DFT results

Compound & Symmetry & System & Theory & Remark & Result \\
\hline
orthorhombic IrRhSrGe$_{2}$ & F222, No. 22 & - & r²SCAN & - & density of states within about 0.4 eV of the Fermi level 0.282 states/eV per atom \\
chalcopyrite ZnGeP$_{2}$ & - & substitutional Co impurity at the Ge site (CoGe), 1 in every 8 substituted & LDA & doubtful: it includes the strain energy of another functional's geometry & substitution energy 0.98 eV \\
orthorhombic Pd$_{3}$BaGe & Imma, No. 74 & substitutional Si impurity at the Ge site (SiGe), 1 in every 6 substituted & rev-vdW-DF2 & - & density of states within about 0.4 eV of the Fermi level 0.415 states/eV per atom \\
trigonal MnBaP$_{2}$S$_{8}$ & P$\bar{3}$, No. 147 & - & r²SCAN & - & lattice constant a 5.882 Å; lattice constant c 8.664 Å \\
monoclinic ordered AgBr$_{0.5}$Cl$_{1.5}$ & Pm, No. 6 & - & rVV10 & - & theoretical band gap 0.00 eV \\
tetragonal Zn$_{4}$Ag$_{3}$Co(110) surface & P4/mmm, No. 123 & d$_{slab}$ = 4.0 Å & PBEsol+DMFT & - & largest lasting moment of a d shell in the paramagnet 0.923 μB; largest instantaneous moment of a d shell 1.521 μB; mass enhancement of the quasiparticles 2.478 \\
tetragonal MoNbN(100) surface & P4/nmm, No. 129 & d$_{slab}$ = 12.3 Å & r²SCAN & - & work function 3.74 eV \\
Ti6CoCu & I4/mmm & (100) surface, 10.5 Å film & N12 & - & work function 3.59 eV \\
triclinic ordered RbSbS$_{0.5}$Se$_{1.5}$ & P1, No. 1 & substitutional Cl impurity at the Se site (ClSe) (site 2 of 3), 1 in every 12 substituted & LDA & - & theoretical gap between filled and empty levels 0.392 eV \\
orthorhombic GaAgMg$_{2}$S$_{4}$ & Fmm2, No. 42 & - & PBEsol & - & median energy of the optical transitions 6.210 eV \\
monoclinic LaRb$_{3}$Cl$_{6}$ & C2/m, No. 12 & - & TM & doubtful: it includes the strain energy of another functional's geometry & formation energy -2.25 eV/atom \\
cubic PdZrBa$_{2}$O$_{6}$ & Fm$\bar{3}$m, No. 225 & neutral vacancy on the O sublattice (VO), 40-atom host supercell & HSE06 & - & theoretical widest gap near the Fermi level 1.833 eV; theoretical gap between filled and empty levels 1.833 eV \\
rhombohedral SnTi$_{4}$Te$_{8}$ & R$\bar{3}$m, No. 166 & neutral C interstitial defect (C$_{\mathrm{i}}$), supercell size: 26 atoms, reference: pure elements & PBEsol & - & formation energy 1.35 eV \\
tetragonal InIr$_{2}$Zr & P4/mmm, No. 123 & substitutional Ta impurity at the Zr site (TaZr), 1 in every 8 substituted & r²SCAN & - & lattice constant a 4.310 Å; lattice constant c 3.674 Å; mean distance from the doped site to its 12 nearest neighbours 2.862 Å; change in volume per atom -0.473 % \\
tetragonal NbTa$_{2}$V$_{3}$C$_{6}$ & P4mm, No. 99 & - & r²SCAN & - & lattice constant a 3.066 Å; lattice constant c 13.02 Å \\
tetragonal PbCs$_{2}$GeBr$_{6}$ & I4/mmm, No. 139 & substitutional I impurity at the Br site (IBr), 1 in every 18 substituted & rev-vdW-DF2 & doubtful: it includes the strain energy of another functional's geometry & substitution energy 0.52 eV \\
triclinic ScY$_{5}$AsS$_{5}$ & P1, No. 1 & - & HSE06 & - & theoretical band gap 0.00 eV \\
TiTaCr4 & F-43m & neutral Cr vacancy, 24-atom cell & r²SCAN & - & mean outward shift of the defect site's first shell of neighbours -0.101 Å; largest shift of a host atom 0.101 Å \\
Pb5SnSe6 & P-3m1 & neutral Pb vacancy (site 1 of 3), 36-atom cell, from the pure elements & SG4 & - & formation energy 1.66 eV \\
tetragonal ordered Hf$_{0.25}$Zr$_{0.75}$N(110) surface & P4/mmm, No. 123 & d$_{slab}$ = 4.5 Å & PBEsol & - & theoretical band gap 0.00 eV \\
monoclinic ordered GeSe$_{0.5}$Te$_{0.5}$ & P2$_{1}$/m, No. 11 & - & optPBE-vdW & doubtful: it includes the strain energy of another functional's geometry & formation energy -0.14 eV/atom \\
tetragonal RuCaO$_{4}$ & I4$_{1}$, No. 80 & neutral vacancy on the O sublattice (VO), 24-atom host supercell & PBEsol & - & net spin moment of the cell 0.000 μB; largest spin moment on one atom 0.806 μB \\
tetragonal ordered Zr$_{0.75}$Ti$_{0.25}$N & I4/mmm, No. 139 & neutral H interstitial defect (H$_{\mathrm{i}}$), supercell size: 32 atoms, reference: pure elements & r2SCAN+SOC & doubtful: it includes the strain energy of another functional's geometry & formation energy 1.61 eV \\
orthorhombic Ni$_{2}$Mn$_{3}$Cr & Amm2, No. 38 & - & MACE-MPA-0 (machine-learned potential) & - & volume 11.5 Å³/atom \\